First-principles data

formula  symmetry  case  method  remark  result
tetragonal Ca$_3$O$_6$Sc$_2$  I4/mmm  -  DFT-r2SCAN  -  CBM effective mass 1.50 m_0
rhombohedral NaRhSe$_2$  R$\bar{3}$m  -  DFT-PBEsol  -  elastic constant C$_{13}$ 37.12 GPa; elastic constant C$_{33}$ 62.54 GPa; elastic constant C$_{44}$ 22.71 GPa; Poisson's ratio from the Hill-averaged bulk and shear moduli 0.292; longitudinal acoustic velocity (polycrystalline average) 4.040 km s⁻¹; polycrystalline transverse sound velocity 2.188 km s⁻¹
rhombohedral Bi$_2$Ge$_3$Te$_6$  R3m  uniaxially strained by +0.75% along [11$\bar{2}$0]  HSE12  -  electronic density of states near the Fermi level (within about 0.4 eV) 0.156 states/eV per atom
hexagonal Ge$_3$Ni$_7$Si  P$\bar{6}$m2  -  DFT-HSE06  -  calculated band gap 0.00 eV
orthorhombic Al$_3$As$_2$GaP$_2$  Cmm2  -  PET-MAD-S 1.6 (machine-learned potential)  -  mean atomic volume 21.7 Å³/atom
NaTaO3  Pnma  at 3 GPa  DFT-HSE06  -  CBM effective mass 1.34 m_0
PtZnPb2O6  R3  R3 order with 74% unlike pairs  DFT-PBEsol  -  mass per unit volume 8.557 g cm⁻³; mean nearest-neighbour (NN) spacing 2.068 Å
Al2CaBaO5  Cm  in the SrCaAl2O5 lattice  DFT-PBEsol  doubtful  hole effective mass m$_h$* harmonically averaged over directions 1.569 m_0